DFT results

GGA-PBEsol gives PtNi3GeSi3 (space group Pm, no. 6) a min. Pt–1NN distance of 2.370 Å and a d_max from Pt to its first coordination shell of 2.828 Å.

GGA-PBE predicts that TiPt2NiSi4 (space group Pm) has a min. Pt–1NN distance of 2.427 Å and a d_max from Pt to its first coordination shell of 2.970 Å.

GGA-PBE predicts that IrPt4Al7 (space group P2/m, no. 10) has a min. Pt–1NN distance of 2.462 Å and a d_max from Pt to its first coordination shell of 3.021 Å.